dielectric-dependent r2SCAN hybrid on r2SCAN geometries run on GaAs in F4̄3m, No. 216, Si_Ga at the As core of the 30° Shockley partial dislocation, Burgers vector 1/6⟨112⟩, line along ⟨110⟩, glide plane (111), core structure: glide set, with its core atoms paired along the line, one defect per 16.0 Å of line (remark: the same calculation in r2SCAN missed its lab check in Si; includes the potential of a charged line, which depends on the cell) finished: binding energy to the dislocation in charge state +1 (positive = attractive) = 0.07 eV
scalar-relativistic r2SCAN run on neutral Nb atom interacting with a neutral Tl atom in vacuum, lowest electronic state found finished: gap from the lowest to the next electron configuration found with the atoms 2.4 Å apart = 0.71 eV, gap from the lowest to the next electron configuration found with the atoms 2.6 Å apart = 0.79 eV
r2SCAN molecular dynamics run on C in Fd3̄m, No. 227, recoil event initiated on the carbon sublattice, bonded to 4 C, 184-atom cell at 0 K, kicked about 3° off [110], 37° from pointing at a bonded neighbour, on a line that passes 0.1 Å from the C atom 2.5 Å ahead (remark: not checked against measurements) finished: displacement threshold T_d for residual damage of any type = 59.0 eV, displacement threshold energy E_d for creating a Frenkel pair of any atom = 59.0 eV
r2SCAN meta-GGA run on underdense amorphous InGaZnO₄ of density 4.75 g/cm³, In atom (with a share of the trapped electrons; neighbours O at 2.20, 2.21 and 2.22 Å; nearest metal In at 2.81 Å; 2.24 Å from the defect) at an O vacancy (charge 0; the missing O was bonded to 3 In and 1 Ga; nearest metals In at 2.0 Å, Ga at 2.0 Å, In at 2.2 Å, In at 2.5 Å and Zn at 3.5 Å) (remark: a learned potential made the glass) finished: change in atomic-sphere s occupancy Δn_s (same atom, with the defect minus without) = 0.19
one-shot HSE06 on r2SCAN+rVV10 orbitals and geometries run on vacuum-separated ZrO₂ (010) slab containing 6 cation layers and constructed from the monoclinic structure (space group P21/c), at +1.5% biaxial strain, bare (remark: not checked against measurements; the k-mesh can miss a band edge) finished: EA (bulk band edge, mean of both faces) = 3.39 eV
rev-vdW-DF2 run on H-terminated Si(110) (apart from the reaction site), band of the rock of SiH2 bonded to C and Si (mixed with the motion of the slab's own bonds; one mode per cell) at the reacting site before the step SiH2CH3* → SiH* + CH4(g) (at two bonded surface atoms (Si-SiH2CH3 and Si-H)), 1.3 nm² cell (remark: not checked against measurements; less sure, as it couples to atoms that were held) finished: IR intensity per cell with the field normal to the surface = 0.0 km/mol
HSE06 + Boltzmann transport with a constant relaxation time run on Cu₂KSe₂ in I4/mmm, No. 139, r2SCAN structure (remark: the same calculation in r2SCAN missed its lab check on Hall coefficients for a constant mean free path; so anisotropic that a polycrystal's value can lie far from the mean) finished: low-field Hall coefficient R_0 for H ∥ a at T = 295 K = -1.38 ×10⁻¹⁰ m³/C, R_H (ordinary, B → 0, B ∥ c, T = 295 K, negative if electron-like) = 2.99 ×10⁻¹⁰ m³/C, orientationally averaged weak-field ordinary Hall coefficient at 295 K = 0.077 ×10⁻¹⁰ m³/C
r2SCAN+rVV10//rev-vdW-DF2 run on SiH* → H* + Si* on Rh(211) (remark: not checked against measurements; the slab's lower magnetic state isn't used) finished: reaction energy with each species adsorbed separately = -0.36 eV
rev-vdW-DF2//r2SCAN+rVV10 run on a-SiO₂ (4.1 OH/nm²), reaction O-H* + HfI4 → O-HfI3* + HI at a full inhibitor layer of bis(dimethylamino)dimethylsilane (bound by SiMe2(NMe2)2 + H* → SiC4H12N* + C2H7N; 2.1 per nm²), less one molecule per cell,, 1.45 nm² cell (remark: not checked against measurements; one patch of a glass that a learned potential made; the reference layer relaxed to a lower form; the slab has a lower form) finished: E(adsorbed products) − E(separated reactants) = -0.22 eV
HSE06-D3(BJ)//r2SCAN+rVV10 run on bixbyite-structure In₂O₃(111) surface hydroxylated with 3.4 bridge-bonded OH per nm², reaction O-H* + O-GaMe2* → (O)2GaMe* + CH4 (later ligand exchange; following O-H* + GaMe3 → O-GaMe2* + CH4; the grafted Ga is bonded to one O and one OH of the surface), 1.78 nm² cell (remark: not checked against measurements; may be largely strain) finished: reaction energy including product desorption = 1.23 eV, ΔE_r to the adsorbed product state, prior to desorption = 0.98 eV, desorption energy of the gaseous product = 0.25 eV
r2SCAN with HSE06 band edges run on Al₇GaN₈ in Cm, No. 8, Ru_{Ga} defect, an ordered alloy (remark: less sure for a partly filled d or f shell; the host's gap may be too narrow) finished: (-1/-2) level relative to the valence band maximum = 4.30 eV, (-1/-2) level's depth below the conduction band minimum = 0.92 eV
r2SCAN + Boltzmann transport run on ZrIr in Cmcm (remark: this method missed its lab check) finished: phonon-limited electrical resistivity along a at 673 K = 17.4 μΩ-cm, ρ_ph along the b axis at 673 K = 101 μΩ-cm, phonon-limited electrical resistivity along c at 673 K = 34.2 μΩ-cm, orientationally averaged phonon-limited resistivity at 673 K = 31.0 μΩ-cm